Calculated properties

## Ni-site Mo in amorphous Ni55W45, unweighted average over sites
r2SCAN results
remark: not checked against measurements; a learned potential made the glass; only 1 site gave a value; sites were chosen for an easy hop of the host's atom
Em (hop into adjacent Ni vacancy): 0.21 eV